DFT results

crystal, space group, method, remark, result, expt.
CsTlNi2Cr3O12, P213, r²SCAN+U, the magnetic order is undecided, maximum on-site magnetic moment 1.70 Bohr magnetons; magnetic polarization J 0.00 T; FM stabilisation energy against the most favourable competing order -2 meV per magnetic atom, -
manganese platinum oxide MnPtO4, "P2/m, #10", DFT (r2SCAN), -, maximum on-site magnetic moment 2.46 Bohr magnetons; magnetic polarization J 0.00 T; FM stabilisation energy against the most favourable competing order -19 meV per magnetic atom, -
Sr2Fe2O5, Ima2, DFT (r2SCAN), -, maximum on-site magnetic moment 3.76 Bohr magnetons; magnetic polarization J 0.00 T; FM stabilisation energy against the most favourable competing order -302 meV per magnetic atom, "Sr2Fe2O5 (Pnma): ordered moment 4.5 μB (for Fe, 77 K)"
zinc vanadium nitride ZnV4N3, "P-6m2, #187", DFT (r2SCAN), -, maximum on-site magnetic moment 0.55 Bohr magnetons; magnetic polarization J 0.00 T; abs(P(EF)) 0.00 %; FM stabilisation energy against the most favourable competing order -13 meV per magnetic atom, -
platinum vanadium oxide Pt2VO6, "I4/m, #87", r²SCAN+U, the magnetic order is undecided, maximum on-site magnetic moment 0.83 Bohr magnetons; magnetic polarization J 0.00 T; FM stabilisation energy against the most favourable competing order 0.0 meV per magnetic atom, -
Fe3GaAsTe3, "P-3m1, #164", DFT (r2SCAN), the magnetic order is undecided, maximum on-site magnetic moment 2.91 Bohr magnetons; magnetic polarization J 0.45 T; abs(P(EF)) 21 %; FM stabilisation energy against the most favourable competing order 0.0 meV per magnetic atom, -
Ti3TaO8, P-4m2, DFT (r2SCAN), the magnetic order is undecided, maximum on-site magnetic moment 0.20 Bohr magnetons; magnetic polarization J 0.03 T; abs(P(EF)) 38 %; FM stabilisation energy against the most favourable competing order 0.0 meV per magnetic atom, -
columbite-type MnV2O6, -, r²SCAN+U, -, maximum on-site magnetic moment 4.07 Bohr magnetons; magnetic polarization J 0.63 T; FM stabilisation energy against the most favourable competing order 1 meV per magnetic atom, -
gadolinium gold oxide GdAu3O6, "R-3, #148", DFT (r2SCAN), the magnetic order is undecided, maximum on-site magnetic moment 6.88 Bohr magnetons; magnetic polarization J 0.62 T; FM stabilisation energy against the most favourable competing order 0.0 meV per magnetic atom, -
cesium cobalt copper arsenide Cs5Co9CuAs10, "I-4, #82", DFT (r2SCAN), -, maximum on-site magnetic moment 1.20 Bohr magnetons; magnetic polarization J 0.00 T; abs(P(EF)) 0.00 %; FM stabilisation energy against the most favourable competing order -15 meV per magnetic atom, -
intermetallic Fe3Ag2Au3, "P4/mmm, #123", DFT (r2SCAN), the magnetic order is undecided, maximum on-site magnetic moment 3.10 Bohr magnetons; magnetic polarization J 0.00 T; abs(P(EF)) 0.00 %; FM stabilisation energy against the most favourable competing order -0.9 meV per magnetic atom, -
TaWO3F3, R3m, DFT (r2SCAN), -, maximum on-site magnetic moment 0.63 Bohr magnetons; magnetic polarization J 0.00 T; abs(P(EF)) 0.00 %; FM stabilisation energy against the most favourable competing order -63 meV per magnetic atom, -
lanthanum molybdenum oxide La3MoO6, "R-3, #148", r²SCAN+U, the magnetic order is undecided, maximum on-site magnetic moment 1.86 Bohr magnetons; magnetic polarization J 0.00 T; FM stabilisation energy against the most favourable competing order -1 meV per magnetic atom, -
manganese arsenide MnAs2, "I212121, #24", DFT (r2SCAN), -, maximum on-site magnetic moment 4.24 Bohr magnetons; magnetic polarization J 0.00 T; FM stabilisation energy against the most favourable competing order -85 meV per magnetic atom, -
sodium iron sulfide NaFeS2, "Pna21, #33", DFT (r2SCAN), -, maximum on-site magnetic moment 3.42 Bohr magnetons; magnetic polarization J 0.00 T; FM stabilisation energy against the most favourable competing order -507 meV per magnetic atom, -
scandium iron gallium arsenide Sc6Fe17Ga6As, "Fm-3m, #225", DFT (r2SCAN), -, maximum on-site magnetic moment 2.90 Bohr magnetons; magnetic polarization J 1.15 T; abs(P(EF)) 32 %; FM stabilisation energy against the most favourable competing order 37 meV per magnetic atom, -